## H adatom on free-standing monolayer 2H-MoS2
rev-vdW-DF2 results
remark: not checked against measurements
binding energy of the free neutral atom to the sheet (positive if bound): 0.80 eV

## interstitial Fe inside the layer in free-standing monolayer 2H-WS2
HSE results
remark: the same atoms are lower as another defect; not checked against measurements
binding energy of the free neutral atom to the sheet (positive if bound): -3.30 eV

## interstitial Te inside the layer in free-standing monolayer 2H-MoTe2
r²SCAN+rVV10 results
remark: the same atoms are lower as another defect; not checked against measurements
binding energy of the free neutral atom to the sheet (positive if bound): -0.93 eV

## an adatom of Ge on free-standing monolayer GeSe (puckered)
HSE results
remark: the same atoms are lower as another defect; not checked against measurements
binding energy of the free neutral atom to the sheet (positive if bound): 2.16 eV